{"formula": "sodium gadolinium bromide NaGdBr₄", "sg": "P1̄", "xc": "r²SCAN+rVV10", "remark": "the crystal is unstable", "anodic limit vs. Na [V]": 3.49, "reduction limit V_red (vs. Na) [V]": 1.31, "width of the electrochemical stability window vs. Na [V]": 2.18}
{"formula": "rubidium sodium gadolinium bromide Rb₃Na₃Gd₂Br₁₂", "sg": "P1", "xc": "r²SCAN+rVV10", "remark": "the crystal is unstable", "anodic limit vs. Na [V]": 3.45, "reduction limit V_red (vs. Na) [V]": 1.23, "width of the electrochemical stability window vs. Na [V]": 2.22}